Calculated properties

[LDA] cubic Laves phase SrPd2 [Fd-3m], neutral N interstitial, 24-atom cell, Pd-rich (remark: doubtful: it includes the strain energy of another functional's geometry): formation energy = 0.28 eV
[SevenNet-l3i5 (machine-learned potential)] SiO2 [P1], neutral O vacancy (site 8 of 8), 24-atom cell, O-rich: formation energy = 5.73 eV
[rVV10] Ge2InSbTe5 [P3m1, trigonal], neutral interstitial O atom, pure-element reservoirs, 36-atom supercell: formation energy = -0.64 eV
[LDA] Si3CSn2 [P3m1], neutral Si interstitial, 24-atom cell, from the pure elements (remark: doubtful: it includes the strain energy of another functional's geometry): formation energy = 2.88 eV
[LDA] c-boron arsenide, neutral interstitial As, in the arsenic-rich limit, using a cell of 32 atoms (remark: doubtful: it includes the strain energy of another functional's geometry): formation energy = 7.21 eV
[PBE] ZnHg2S3 [P3m1, trigonal], neutral Hg monovacancy (site 1 of 2), pure-element reservoirs, 24-atom supercell: formation energy = 2.19 eV
[LDA] Mo6InAs [Pm-3], neutral O interstitial, 32-atom cell, from the pure elements (remark: doubtful: it includes the strain energy of another functional's geometry): formation energy = 0.31 eV
[MACE-MPA-0 (machine-learned potential)] InScO3 [R3c, rhombohedral], neutral interstitial Cu atom, pure-element reservoirs, 40-atom supercell: formation energy = 2.89 eV
[PET-OMat-S (machine-learned potential)] ZrNi4Zn [F-43m], neutral Zn-on-Ni antisite, 24-atom cell, from the pure elements: formation energy = 0.20 eV
[MACE-MPA-0 (machine-learned potential)] Ba2ZrTiO6 [Fm-3m], neutral O vacancy, 40-atom cell, from the pure elements: formation energy = 5.18 eV
[PET-OMat-S+D3(BJ) (machine-learned potential)] BiSbSeTe2 [Cm, monoclinic], neutral Sb monovacancy (site 1 of 2), pure-element reservoirs, 30-atom supercell: formation energy = 1.65 eV
[PET-OMat-S (machine-learned potential)] AlGa3P4 [Amm2, orthorhombic], neutral P monovacancy (next to 1 Al and 3 Ga), pure-element reservoirs, 32-atom supercell: formation energy = 3.27 eV
[PBE] Suzuki phase MnNa6Cl8, neutral Cl monovacancy (5-fold site), pure-element reservoirs, 30-atom supercell (remark: doubtful: it includes the strain energy of another functional's geometry): formation energy = 4.31 eV
[r2SCAN] Sn2Li7 [Cmmm, orthorhombic], neutral Li-on-Sn antisite defect (next to 13 Li and 1 Sn), in the tin-rich limit, using a cell of 36 atoms: formation energy = 2.11 eV
[PBE+D3] trigonal Te [P3121], neutral Te interstitial, 27-atom cell, from the pure elements (remark: doubtful: it includes the strain energy of another functional's geometry): formation energy = 3.47 eV
[PBEsol] Sc2BC2 [I4/mmm, tetragonal], neutral interstitial N atom, -0.75% biaxial (001) strain, 25-atom supercell, elemental reference states: formation energy = 0.16 eV